Computed values

perovskite BaTiO3 with 1 Ba replaced by Sr and 1 Ti by Zr in a supercell of 8 formula units, one quasi-random cell, stress-free, space group R3m, pseudocubic axes a ≤ b ≤ c, single domain at 0 K and fixed strain; r2SCAN+rVV10 with PBEsol's Born charges and ε∞ (remark: this method missed its lab check; the cell is polar, so this may be a frozen ferroelectric's response); relative permittivity ε_r in the c direction from the D–E chord between ±1 MV/cm 45.2; electric polarisation induced by a 1 MV/cm field in the less polarisable sense of the c axis 3.45 μC cm⁻²; W_st at 1 MV/cm (along c, stiffer sense) 1.68 J/cm³; polarization change ΔP from 0 to 1 MV/cm along the softer of the ±c directions 4.37 μC cm⁻²; volumetric energy density stored on charging to 1 MV/cm along c with the softer bias polarity 2.31 J/cm³
otherwise unpassivated InN(11-20) surface, reaction NH3(g) + Cl* → NH2* + HCl(g) (exchange with a surface group; the molecule's H atom bonds to the surface group's Cl atom, and the rest of the molecule stays on the surface) at a surface In atom, a neighbouring N bears H, 1.40 nm² cell; rev-vdW-DF2//r2SCAN+rVV10 (remark: not checked against measurements; no saddle was found; the reference surface relaxed to a lower form; the surface rearranged as it relaxed); forward reaction barrier from the adsorbed state 2.78 eV
amorphous indium zinc oxide with an atomic In:Zn ratio of 1:1, In atom (bonded to 6 O; 2.73 Å from the defect) at an O vacancy with one H 2.2 Å away (charge -1; as H on metal; the missing O was bonded to 2 In and 1 Zn; the metals nearest to the vacant site are In at 1.6 Å, In at 1.8 Å, Zn at 2.3 Å, In at 3.2 Å and In at 3.3 Å); LAK on r2SCAN geometries (remark: such values missed their lab check, which had only other elements; a learned potential made the glass; the structure isn't a minimum in HSE06; it may ionize in a larger cell; metals trap two of the electrons, and in HSE06 such forms are almost never as stable as charge +1); nuclear quadrupole interaction constant C_Q(¹¹⁵In) 100 MHz
hydroxylated m-HfO2(-111) with terminal and bridging OH coverages of 2.3 and 2.3 nm⁻², surface O atom (bonded to 3 Hf, and to Si of the adsorbate; 0.9 Å below the adsorbate-free surface's top heavy atom) beside intact adsorbed SiH2(NEt2)2, coverage 0.57 per nm²; r2SCAN on r2SCAN+rVV10 geometries; Bader atomic charge q(O) in the electronic ground state -1.52 e; final-state Bader charge of O, including the core-hole charge -0.91 e
wurtzite-type ZnO with manganese substituted on 16.7% of the cation sites, stress-free, one quasi-random Zn40Mn8O48 cell; r2SCAN (remark: not checked against measurements); cell length a 3.258 Å; lattice constant c 5.242 Å
the gas-phase dissociation NbF4(NHtBu) → NbF4 + NHtBu; r2SCAN-D4//ωB97X-D3(BJ) (remark: not checked against measurements); BDE at 0 K 3.32 eV
strontium and molybdenum co-doped tetragonal-phase ZrO2 (P42/nmc), at 3.12% and 3.12% of cation sites, respectively, stress-free, one quasi-random Zr30SrMoO64 cell; PBEsol (remark: not checked against measurements); calculated energy gap (counting any defect levels) 2.44 eV
AlH3(N(CH3)3) adsorbed on Al-terminated RuAl(100) precovered with 7.4 CO per nm², 1.07 nm² cell; rev-vdW-DF2; total net Bader charge summed over the adsorbate atoms -0.57 e; work-function difference between the surface with and without the adsorbate -0.88 eV; upper end of the adsorbate's harmonic vibrational spectrum 3075 cm^-1